{"compound": "Ni8Pb2Sb", "space_group": "#123", "method": "PBE", "maximum local spin moment [μ_B]": 0.000}
{"compound": "RbCd4VO7", "space_group": "#186", "method": "PBE+U", "maximum local spin moment [μ_B]": 0.000}